## ordered BaHf0.5Zr0.5P2 (P4mm), (001) biaxial strain, ε = +1%
DFT-PBEsol results
strain normal to the (001) plane: -0.586 %

## t-zirconia
DFT-PBEsol results
remark: doubtful: two programs disagree under PBEsol
static dielectric constant: 51.7
expt.: static permittivity = 26 (tetragonal, ceramic, 298 K, at 100 kHz)

## Cu2PbGeS4 (I-4)
DFT-r2SCAN results
lowest optical phonon at the zone centre (negative if imaginary): 39.59 cm⁻¹

## In4Te2SeS (Fmm2), at 2 GPa
mBJ results
computed band gap: 0.00 eV

## Ti4CN3 (Pm-3m), at 7.5 GPa
PET-MAD-S 1.6 (machine-learned potential) results
lowest optical phonon at the zone centre (negative if imaginary): 221.2 cm⁻¹

## ordered In0.5Ga0.5Se0.5Te0.5 (Ima2), (001) biaxial strain, ε = -2.4%
PET-OMat-S (machine-learned potential) results
volume: 29.0 Å³ per atom

## ordered CoGe0.125Si0.875 (Pm)
PET-OMat-S (machine-learned potential) results
bulk modulus: 176 GPa

## nickel oxide (NiO), sheet
DFT-PBE results
work function: 4.91 eV